Simulation summary

orthorhombic lithium chromate (Cmcm), neutral V_O (2-fold site), calculated in a cell of 28 atoms by PBEsol → M_tot per cell 2 Bohr magnetons, maximum local spin moment 0.941 Bohr magnetons
YVO4 (I41/amd), neutral Y vacancy, 36-atom cell by r²SCAN → M_tot per cell 3.001 Bohr magnetons, maximum local spin moment 0.406 Bohr magnetons
monoclinic titanium orthosilicate (C2), Nb_Ti, 1 of 6 replaced by PBEsol → M_tot per cell 1 Bohr magnetons
rhombohedral MgZnO2 (R-3m), neutral V_Zn, biaxial ε_∥ = -3% in (0001) ({111} in cubic indices), 28 atoms/cell by r²SCAN (remark: doubtful: the moment doesn't fit the electron count, so bands are partly filled on this k-mesh) → M_tot per cell 1.696 Bohr magnetons, maximum local spin moment 0.112 Bohr magnetons
GaAl5P4Sb2 (P1), neutral P vacancy (site 2 of 4), 24-atom cell by LDA (remark: doubtful: the moment doesn't fit the electron count, so bands are partly filled on this k-mesh) → M_tot per cell 0.778 Bohr magnetons, maximum local spin moment 0.256 Bohr magnetons
rhombohedral MgCdSn2O6 (R3), neutral Cd_Sn (site 2 of 2), calculated in a cell of 40 atoms by PBEsol → M_tot per cell 2 Bohr magnetons, maximum local spin moment 0.220 Bohr magnetons
WMo3S4Te4 (Pm), neutral Mo vacancy (site 3 of 3), 24-atom cell by r²SCAN+rVV10 (remark: doubtful) → M_tot per cell 0.462 Bohr magnetons, maximum local spin moment 0.286 Bohr magnetons
tetragonal LiAgGa2Te4 (I-4), Mn_Ag, 1 of 4 replaced by AM05 → M_tot per cell 4.076 Bohr magnetons, maximum local spin moment 4.062 Bohr magnetons